Formula & Space group & Method & E_form [eV atom⁻¹] \\
\hline
AuSn8Sb & C222 & PET-OMat-S (machine-learned potential) & 0.01 \\